Computed values

formula; symmetry; functional; result; experimental value
MoTiK2O6; P4mm, tetragonal; r2SCAN; "ρ_calc 4.16 g/cm^3; atomization energy per atom 5.44 eV/atom"; -
CsAs; P-62m; r²SCAN+rVV10; "ρ_calc 4.01 g/cm^3; formation energy ΔEcp relative to the most competing phases 151 meV atom⁻¹; atomization energy per atom 2.39 eV/atom"; -
Zr5Te4; I4/m, tetragonal; r²SCAN+rVV10; "ρ_calc 7.12 g/cm^3; formation energy ΔEcp relative to the most competing phases -7 meV atom⁻¹; atomization energy per atom 5.42 eV/atom; DOS at EF 0.62 per eV per atom"; -
Mo2ZrC; I4/mmm, tetragonal; r2SCAN; "ρ_calc 8.28 g/cm^3; formation energy ΔEcp relative to the most competing phases 13 meV atom⁻¹; atomization energy per atom 6.63 eV/atom; DOS at EF 0.25 per eV per atom"; -
NaGe6As6; C2/m, monoclinic; r²SCAN+rVV10; "ρ_calc 4.95 g/cm^3; formation energy ΔEcp relative to the most competing phases 35 meV atom⁻¹; atomization energy per atom 3.48 eV/atom; DOS at EF 0.29 per eV per atom"; -
thorium dicarbide; I4/mmm, tetragonal; r2SCAN; "ρ_calc 9.19 g/cm^3; atomization energy per atom 7.41 eV/atom; DOS at EF 0.433 per eV per atom"; ThC2 (monoclinic, C2/c): density = 9 g/cm³ (298 K), cohesive energy = 7.35 eV per atom (atomization energy from thermochemical data at 298 K)
InScSi2Te6; R3, rhombohedral; r²SCAN+rVV10; "ρ_calc 5.24 g/cm^3; atomization energy per atom 3.69 eV/atom"; -
Sn2Sr; P63/mmc, hexagonal; r2SCAN; "ρ_calc 5.32 g/cm^3; formation energy ΔEcp relative to the most competing phases 90 meV atom⁻¹; atomization energy per atom 3.29 eV/atom; DOS at EF 0.26 per eV per atom"; -
InCu3Se4; P-4m2, tetragonal; PBEsol; "ρ_calc 5.91 g/cm^3; DOS at EF 0.49 per eV per atom"; -
SnIrNaH6; F-43m, cubic; r2SCAN; "ρ_calc 5.74 g/cm^3; formation energy ΔEcp relative to the most competing phases 94 meV atom⁻¹; atomization energy per atom 2.96 eV/atom"; -
Pt2PrB2C; I4/mmm, tetragonal; r²SCAN+rVV10; "ρ_calc 11.81 g/cm^3; formation energy ΔEcp relative to the most competing phases 2 meV atom⁻¹; DOS at EF 0.34 per eV per atom"; -
ScKSe2; R-3m, rhombohedral; PBEsol; ρ_calc 3.98 g/cm^3; -
CsNaCuI3; Cmcm; r²SCAN+rVV10; "ρ_calc 4.63 g/cm^3; formation energy ΔEcp relative to the most competing phases 15 meV atom⁻¹; atomization energy per atom 2.88 eV/atom"; -
boron oxide-I; -; r²SCAN+rVV10; "ρ_calc 2.61 g/cm^3; formation energy ΔEcp relative to the most competing phases -1860 meV atom⁻¹; atomization energy per atom 6.81 eV/atom"; density = 2.56 g/cm³ (B2O3-I (hexagonal)), cohesive energy = 6.4718 eV per atom (hexagonal, 0 K)
LaNiSnH2; P63/mmc; r²SCAN+rVV10; "ρ_calc 7.24 g/cm^3; formation energy ΔEcp relative to the most competing phases -29 meV atom⁻¹; atomization energy per atom 4.12 eV/atom; DOS at EF 0.32 per eV per atom"; -
Bi4Ti3Li2; P63/mcm, hexagonal; r²SCAN+rVV10; "ρ_calc 8.30 g/cm^3; atomization energy per atom 3.32 eV/atom; DOS at EF 0.327 per eV per atom"; -